Calculated properties

Q: What does HSE give for Ti-site Rh in rutile titanium dioxide (charge +2, spin 3/2, about C2 symmetry, nucleus: Rh with 6 O at 1.82 to 1.97 Å, part of the defect and with the most spin) (remark: transition-metal guests' couplings missed their lab check; the ground state is unsure; the orbital term is left out, and may be large)?
A: The ¹⁰³Rh isotropic hyperfine coupling constant A_iso is 31.4 MHz and the anisotropic ¹⁰³Rh hyperfine constant b (A∥ = a + 2b) is 2.39 MHz.